First-principles data

With r²SCAN+rVV10, we obtain for the (101) surface of AgCuHgSnSe4 (I-4) (ending in half a plane of Cu over Se) a surface energy averaged over both terminations of 0.43 J m-2 and a mean direction-averaged surface stress (tensile positive) of 0.0 N/m.